First-principles data

Crystal & Symmetry & Case & Method & Remark & Result \\
\hline
tetragonal MnPdNiGa & #119 & silicon replacing gallium (Si$_\text{Ga}$), 20% Si & PBEsol+DMFT & - & largest lasting moment of a d shell in the paramagnet 3.659 μB; largest instantaneous moment of a d shell 3.789 μB \\
2H-BaNiO3 & P63/mmc & Be substituting for O, 1 in 18 & PBEsol+DMFT & - & largest lasting moment of a d shell in the paramagnet 0.903 μB; largest instantaneous moment of a d shell 1.333 μB \\
monoclinic Cr$_2$AgS$_4$ & #12 & - & PBEsol+DMFT & - & largest lasting moment of a d shell in the paramagnet 2.918 μB; largest instantaneous moment of a d shell 3.196 μB \\
orthorhombic HMnNiO$_3$ & #36 & neutral manganese vacancy (V$_\text{Mn}$), 24-atom cell & PBEsol+DMFT & - & largest lasting moment of a d shell in the paramagnet 2.922 μB; largest instantaneous moment of a d shell 3.119 μB \\
L12 trinickel aluminide & - & indium replacing aluminum (In$_\text{Al}$), 25% In & PBEsol+DMFT & - & largest lasting moment of a d shell in the paramagnet 0.157 μB; largest instantaneous moment of a d shell 0.999 μB \\
rhombohedral Cr$_4$SnSe$_8$ & #166 & neutral selenium vacancy (V$_\text{Se}$) (site 2 of 2), 26-atom cell & PBEsol+DMFT & - & largest lasting moment of a d shell in the paramagnet 3.174 μB; largest instantaneous moment of a d shell 3.433 μB \\
rhombohedral NaRhSe$_2$ & #166 & cobalt replacing rhodium (Co$_\text{Rh}$), 1 in 7 & PBEsol+DMFT & - & largest lasting moment of a d shell in the paramagnet 0.032 μB; largest instantaneous moment of a d shell 1.279 μB \\
orthorhombic RePt$_3$Fe$_4$ & #42 & - & PBEsol+DMFT & not the ground state & largest lasting moment of a d shell in the paramagnet 1.411 μB; largest instantaneous moment of a d shell 2.232 μB; mass enhancement of the quasiparticles 2.608 \\
cubic Cr$_2$Al$_3$ & #213 & - & PBEsol+DMFT & - & largest lasting moment of a d shell in the paramagnet 0.431 μB; largest instantaneous moment of a d shell 2.027 μB; mass enhancement of the quasiparticles 1.383 \\
trigonal MgLaNi$_2$Si$_2$ & #164 & (11$\bar{2}$0) slab, 8.2 Å film & PBEsol+DMFT & - & largest lasting moment of a d shell in the paramagnet 0.064 μB; largest instantaneous moment of a d shell 0.959 μB; mass enhancement of the quasiparticles 1.122 \\
tetragonal CsFe$_2$P$_2$ & #139 & - & PBEsol+DMFT & - & largest lasting moment of a d shell in the paramagnet 0.339 μB; largest instantaneous moment of a d shell 1.731 μB; mass enhancement of the quasiparticles 1.452 \\
L10 CoPt & #123 & arsenic replacing cobalt (As$_\text{Co}$), 1 in 16 & PBEsol+DMFT & - & largest lasting moment of a d shell in the paramagnet 1.507 μB; largest instantaneous moment of a d shell 1.879 μB \\
orthorhombic NiV$_2$O$_6$ (nickel metavanadate) & #38 & (010) slab, 8.0 Å film & PBEsol+DMFT & - & largest lasting moment of a d shell in the paramagnet 1.892 μB; largest instantaneous moment of a d shell 1.931 μB \\
monoclinic MnBiSe$_2$I & #12 & lead replacing bismuth (Pb$_\text{Bi}$), 1 in 6 & PBEsol+DMFT & not the ground state & largest lasting moment of a d shell in the paramagnet 4.816 μB; largest instantaneous moment of a d shell 4.836 μB \\
Hf3TaFe4 & P4/mmm & neutral Hf vacancy (site 1 of 2), 32-atom cell & PBEsol+DMFT & - & largest lasting moment of a d shell in the paramagnet 0.453 μB; largest instantaneous moment of a d shell 1.760 μB \\
KCrC4H4O10 & C2/m & neutral O vacancy (site 2 of 3), 40-atom cell & PBEsol+DMFT & - & largest lasting moment of a d shell in the paramagnet 3.069 μB; largest instantaneous moment of a d shell 3.235 μB \\
trigonal HfTi$_2$Te$_6$ & #162 & - & PBEsol+DMFT & - & largest lasting moment of a d shell in the paramagnet 0.132 μB; largest instantaneous moment of a d shell 1.533 μB; mass enhancement of the quasiparticles 1.131 \\
Mn4Rh8AlSi3 & Pm-3m & - & PBEsol+DMFT & - & largest lasting moment of a d shell in the paramagnet 3.869 μB; largest instantaneous moment of a d shell 3.981 μB \\
tetragonal TaMoN & #129 & manganese replacing molybdenum (Mn$_\text{Mo}$), 1 in 8 & PBEsol+DMFT & - & largest lasting moment of a d shell in the paramagnet 0.307 μB; largest instantaneous moment of a d shell 1.950 μB \\
orthorhombic Cu$_4$Al$_7$NiO$_{16}$ & #20 & middle pair & PBEsol+DMFT & - & largest lasting moment of a d shell in the paramagnet 1.070 μB; largest instantaneous moment of a d shell 1.422 μB \\
D03-ordered triiron aluminide & - & platinum replacing iron (Pt$_\text{Fe}$) (next to 4 Al and 4 Fe), 4.17% Pt & PBEsol+DMFT & - & largest lasting moment of a d shell in the paramagnet 2.359 μB; largest instantaneous moment of a d shell 2.638 μB \\
LaYCu4O8 & I-4 & - & PBEsol+DMFT & - & largest lasting moment of a d shell in the paramagnet 0.314 μB; largest instantaneous moment of a d shell 0.864 μB; mass enhancement of the quasiparticles 2.094 \\
Zr5TiC6 & P-1 & O substituting for C (next to 6 Zr), 1 in 18 & PBEsol+DMFT & - & largest lasting moment of a d shell in the paramagnet 0.043 μB; largest instantaneous moment of a d shell 1.478 μB \\
orthorhombic Ca$_2$Ru$_2$O$_7$ & #74 & - & PBEsol+DMFT & - & largest lasting moment of a d shell in the paramagnet 2.154 μB; largest instantaneous moment of a d shell 2.532 μB \\